Computed values

formula  symmetry  method  result
CsLiCl2  #129  r²SCAN+rVV10  density ρ 3.16 g/cm³; formation energy ΔEcp relative to the most competing phases 3 meV atom⁻¹; energy of cohesion 3.49 eV/atom
NaLaGe4  #164  DFT-r2SCAN  density ρ 5.16 g/cm³; formation energy ΔEcp relative to the most competing phases 7 meV atom⁻¹; energy of cohesion 3.86 eV/atom; electronic DOS g(EF) 0.08 per eV per atom